Simulation summary

Calculations on CoPdTe4 [P2/m] with r²SCAN+rVV10 yield an elastic constant (C46) of -9.3 GPa.
With DFT (r2SCAN), we obtain for Y2Pt4Ga3Ge [P-4m2] an elastic constant (C11) of 193 GPa, an elastic constant (C12) of 109 GPa, an elastic constant (C13) of 132 GPa, an elastic constant (C33) of 200 GPa, an elastic constant (C44) of 53.3 GPa and an elastic constant (C66) of 48.5 GPa.
Calculations on Mo3Te4 [R-3] with DFT (r2SCAN) yield an elastic constant (C11) of 61.6 GPa, an elastic constant (C12) of 20.6 GPa, an elastic constant (C13) of 28.9 GPa, an elastic constant (C33) of 50.0 GPa, an elastic constant (C44) of 29.2 GPa and an elastic constant (C14) of 19.2 GPa.
Calculations on Sc3OsC4 [Immm] with DFT (r2SCAN) yield an elastic constant (C11) of 265 GPa, an elastic constant (C12) of 150 GPa, an elastic constant (C13) of 96.9 GPa, an elastic constant (C22) of 429 GPa, an elastic constant (C23) of 146 GPa and an elastic constant (C33) of 412 GPa.
Calculations on Hf2TlC [P63/mmc] with DFT (r2SCAN) yield an elastic constant (C11) of 292 GPa, an elastic constant (C12) of 72.6 GPa, an elastic constant (C13) of 65.9 GPa, an elastic constant (C33) of 253 GPa and an elastic constant (C44) of 75.7 GPa.
Calculations on ScTi2Ir9 [P4/mmm] with DFT (r2SCAN) yield an elastic constant (C11) of 430 GPa, an elastic constant (C12) of 236 GPa, an elastic constant (C13) of 232 GPa, an elastic constant (C33) of 428 GPa, an elastic constant (C44) of 218 GPa and an elastic constant (C66) of 224 GPa.
Calculations on cubic PdInSn [F-43m] with DFT (r2SCAN) yield an elastic constant (C11) of 125 GPa, an elastic constant (C12) of 71.0 GPa and an elastic constant (C44) of 31.6 GPa.
With r²SCAN+rVV10, we obtain for triclinic C₁₁H₁₁AgN₂O₃S [P-1] an elastic constant (C44) of 6.9 GPa, an elastic constant (C55) of 7.6 GPa, an elastic constant (C66) of 8.0 GPa, an elastic constant (C14) of 3.5 GPa, an elastic constant (C15) of -0.6 GPa and an elastic constant (C16) of 2.3 GPa.
With r²SCAN+U, we obtain for monoclinic BaV₃O₈ [P2₁/m] an elastic constant (C46) of 9.3 GPa.
With DFT (r2SCAN), we obtain for SrCa2Pd2 [P4/mbm] an elastic constant (C11) of 65.0 GPa, an elastic constant (C12) of 31.5 GPa, an elastic constant (C13) of 30.4 GPa, an elastic constant (C33) of 54.6 GPa, an elastic constant (C44) of 23.0 GPa and an elastic constant (C66) of 22.1 GPa.
With r²SCAN+rVV10, we obtain for triclinic C₁₆H₁₂N₂O₂ [P-1] an elastic constant (C11) of 21.4 GPa, an elastic constant (C12) of 10.7 GPa, an elastic constant (C13) of 14.0 GPa, an elastic constant (C22) of 33.3 GPa, an elastic constant (C23) of 14.7 GPa and an elastic constant (C33) of 23.1 GPa.
Calculations on tetragonal Cu₂VSe₄ [P-42m] with r²SCAN+rVV10 yield an elastic constant (C11) of 79.0 GPa, an elastic constant (C12) of 13.6 GPa, an elastic constant (C13) of 14.3 GPa, an elastic constant (C33) of 28.4 GPa, an elastic constant (C44) of 5.6 GPa and an elastic constant (C66) of 15.5 GPa.